wurtzite GaN with Be on 16.7% of the cation sites and Sn on 16.7% of the cation sites (stress-free, one quasi-random Ga32Be8Sn8N48 cell, uniform polarization reversal through the layered hexagonal structure) was studied in DFT (PBEsol) (remark: the same calculation in r2SCAN+rVV10 missed its lab check; real films switch at far lower fields), where its ideal coercive field from the steepest point of the switching energy profile, forward equals 31.7 MV/cm and its intrinsic coercive field from the maximum slope of the switching path, backward equals 31.1 MV/cm.

Within non-spin-polarized r2SCAN+rVV10//rev-vdW-DF2, the reaction NH3* + I* → NH2* + HI* on IrAl(110) (remark: the same calculation in rev-vdW-DF2 missed its lab check; these minima needn't be the lowest) is found to have an ETS − E_min, with min the local minimum just before the transition state of 1.756 eV and a reverse barrier from the local minimum just after the transition state of 0.106 eV.

The C_i defect in α-Ta (most stable configuration on the diffusion path) was studied in DFT (r2SCAN) (remark: the same calculation in PBEsol missed its lab check), where its relaxation volume equals 8.0 Å3.

Within r2SCAN+rVV10//rev-vdW-DF2, the reaction SiClOH* → OH* + SiCl* on Ru/Si-terminated CsCl-type RuSi(110) (remark: not checked against measurements) is found to have a reaction energy for separately adsorbed reactants and products of 0.85 eV.

polar o-HfO2 with 6.25% of the cations replaced by Ce ((111) layer biaxially strained by -1%, one Hf30Ce2O64 quasirandom cell, no configurational averaging) was studied in r2SCAN+rVV10, where its mean Z* of Ce equals 5.48 e, its mean Z* of Hf equals 5.24 e and its mean Z* of O equals -2.63 e.

An Al atom (bonded to 5 O at 1.73 to 2.00 Å; 4.1 Å into the amorphous Al2O3 from the electrode's outer plane) in a stack of a-Al2O3 with Pt(111) top and bottom electrodes was studied in LAK ΔSCF on r2SCAN geometries (remark: atoms' shifts narrowly missed their lab check; one small model of the interface; the oxide's binding energies are probably too high), where its aluminum 2p photoelectron binding energy Eb below the Fermi level, calibrated to one experimental reference line equals 73.42 eV.

Within DFT (r2SCAN), a Si dangling bond (backed by three O) near the interface of SiO2 on Si(001) (model 3) (3.6 Å into the amorphous SiO2 from interface 2, total charge +1, reaction: Si-H + H on an anion → bare Si + H2) (remark: one path at one site in one model; only H's modes are counted; the same calculation in HSE06 missed its lab check) is found to have a ΔE_ZPE‡ (forward, H) of -0.149 eV, a ZPE(TS) − ZPE(initial state), D isotope of -0.106 eV, a ZPE correction to the reverse activation energy (H) of 0.009 eV, a ZPE correction to the reverse activation energy (D) of 0.007 eV, a reaction ZPE change, products minus reactants, with ¹H of -0.159 eV and a zero-point energy correction to the reaction energy, with deuterium of -0.112 eV.

Within PBEsol + Boltzmann transport with a constant relaxation time, antiperovskite La3InC (at the r2SCAN equilibrium geometry) (remark: the same calculation in r2SCAN missed its lab check on Hall coefficients for a constant mean free path) is found to have an initial slope dρ_H/dB of the ordinary Hall resistivity at 295 K (negative if electron-like) of 7.77 ×10⁻¹⁰ m³/C.

Within RPBE//r2SCAN+rVV10, the reaction O-H* + Si(nPr)Cl3 → O-Si(nPr)Cl2* + HCl (first ligand exchange) on amorphous SiO2 surface bearing 4.1 OH groups per nm² (1.45 nm² supercell) (remark: r2SCAN+rVV10 missed its lab check on barriers; a higher saddle may lie on the way; one patch of a glass that a learned potential made) is found to have a forward reaction barrier from the adsorbed state of 1.02 eV, an ETS relative to separated reactants of 1.44 eV, a barrier for the back reaction of the adsorbed products of 1.36 eV and an overall barrier height, largest energy difference between any state and a later, higher one, counting desorption of 1.44 eV.

Within DD-PBE0 on HSE06 geometries, B on Si's site next to C on N's site in β-Si3N4 in P63/m (charge -1, spin 1/2, on the N site with 3 Si at a mean 1.73 Å, about Cs symmetry, nucleus: N with 3 Si at 1.72 to 1.74 Å, 2.92 Å from the atom with the most spin, mean of 2 alike) is found to have an isotropic part of the nitrogen-14 hyperfine tensor of 2.75 MHz, a ¹⁴N anisotropic hyperfine constant b (A∥ = a + 2b) of 0.77 MHz, a ¹⁴N nuclear quadrupole coupling constant of -2.35 MHz and a Voronoi spin population of the atom of 0.012 electrons.

an adatom of F on free-standing monolayer 1T-ZrS2 was studied in r2SCAN+rVV10 + spin-orbit coupling (remark: the same atoms are lower as another defect; such values missed their lab check), where its (+/-) CTL above the VBM equals 0.04 eV, its (+/-) CTL below the CBM equals 1.46 eV and its vacuum-referenced (+1/-1) charge transition level equals -6.72 eV.

the surface reaction Mo(cyclo[C(CHCH3)CHCHCHCHCH])_ads → Mo_ads + cyclo[C(CHCH3)CHCHCHCHCH]_ads on Mo(111) was studied in rev-vdW-DF2 (remark: this method puts whole depositions too far uphill), where its reaction energy for separately adsorbed reactants and products equals 0.23 eV.

the gas-phase dissociative electron attachment e⁻ + TeCl(SMe) → TeCl + SMe⁻ was studied in B2GP-PLYP-D3(BJ)//ωB97X-D3(BJ) (remark: not checked against measurements), where its minimum energy thermochemically required for the reaction at 0 K equals 0.47 eV.

Within RPBE//rev-vdW-DF2, CH3NH2(a) → CH2NH2(a) + H(a) on NiSi(111)-Ni/Si (remark: a much lower path may exist) is found to have an activation barrier relative to the adsorbed reactant of 1.70 eV and an energy of the activated complex relative to the reactant in the gas phase of 0.84 eV.

Within scalar-relativistic r2SCAN, an isolated system of one neutral chlorine atom and one neutral arsenic atom (lowest electronic state found, unrestricted calculation) is found to have a number of spin-up minus spin-down electrons with the atoms 1.1 Å apart of 2, a number of spin-up minus spin-down electrons with the atoms 1.2 Å apart of 2, a number of spin-up minus spin-down electrons with the atoms 1.3 Å apart of 2, a number of spin-up minus spin-down electrons with the atoms 1.4 Å apart of 2, a number of spin-up minus spin-down electrons with the atoms 1.5 Å apart of 2 and a number of spin-up minus spin-down electrons with the atoms 1.6 Å apart of 2.

Within transition-state theory on optB88-vdW//r2SCAN+rVV10, the reaction [C5H7O2]* + AlMe2(OiPr) → Me* + [C5H7O2]AlMe(OiPr)* (AlMe2(OiPr) = isopropoxodimethylaluminium) at a full inhibitor layer of acetylacetone (enol) (bound by Hacac → C5H7O2* + ½ H2; 2.7 per nm²) on bare W(110) (1.48 nm² cell, gas at 10 Pa) (remark: not checked against measurements; from a constrained structure, not a true saddle; the product can fall back, so it assumes a further step that takes 1 s; with estimated vibrations) is found to have a log10 of the net turnover frequency in s⁻¹ at 150 °C, neglecting competing reactions of -10.5, a log10 of the net turnover frequency in s⁻¹ at 250 °C, neglecting competing reactions of -11.5 and a log10 of the net turnover frequency in s⁻¹ at 350 °C, neglecting competing reactions of -12.2.